Simulation summary

When Nb4VB6 in Cmmm is calculated with PET-MAD-S 1.6 (machine-learned potential), the G_Hill is 183.6 GPa, the isotropic Young's modulus in the Voigt–Reuss–Hill (VRH) scheme is 431.7 GPa, the Hill-averaged Poisson ratio is 0.176, the polycrystalline longitudinal sound velocity is 8.164 km/s, the polycrystalline shear wave velocity is 5.119 km/s and the Debye temperature from elastic constants is 766.3 K.

We ran TPSSh on Cd2AlNS2 in Cmc21 and found that its computed band gap is 2.32 eV.

We ran DFT-HSE06 on Ta2RuCo3Ni2 in Cmmm and found that its density of states within about 0.2 eV of the Fermi energy is 0.323 states/eV per atom, its spin polarization near the Fermi level is -1.45 % and its largest single-site spin moment (m_max) is 1.730 μ_B.

When RhNiCu5 in Cm is calculated with DFT-PBEsol, the mean bond length between the Rh site and its 12 nearest neighbours is 2.571 Å.

When ReVS2Se2 in P-6m2 (on the lattice of ZrVS2Se2) is calculated with DFT-HSE06, the computed band gap is 0.00 eV.

We ran mBJ on monoclinic FeNbO4 in P2/c (under biaxial strain of +2% in the (001) plane) and found that its net magnetic moment μ is 0.83 μB per atom.

When NbAlF5 in Immm (using the VAlF5 cell parameters) is calculated with DFT-r2SCAN (remark: doubtful: a missing or small moment may come from starting with too little spin, or none), the density of states within about 0.2 eV of the Fermi energy is 1.364 states/eV per atom.

When Ti2PdNiSi4 in Pm is calculated with PET-OMat-S (machine-learned potential), the bulk modulus K is 136 GPa.

When HfPd7 in Fm-3m is calculated with OFR2, the computed band gap is 0.00 eV.

We ran MACE-MPA-0 (machine-learned potential) on TaW8 in I4/mmm and found that its G_Hill is 144.2 GPa, its isotropic Young's modulus in the Voigt–Reuss–Hill (VRH) scheme is 381.6 GPa, its elastic stiffness coefficient c11 is 580.5 GPa, its elastic stiffness coefficient c12 is 248.8 GPa, its elastic stiffness coefficient c13 is 249.7 GPa and its elastic stiffness coefficient c33 is 581.8 GPa.

When Zn2InSn2 in I4/mmm is calculated with DFT-r2SCAN, the formation enthalpy is 0.15 eV per atom.

When Ge2SeTe in P4/mmm is calculated with DFT-r2SCAN (remark: without LO-TO splitting), the maximum zone-center phonon frequency (no LO-TO splitting) is 91 cm-1.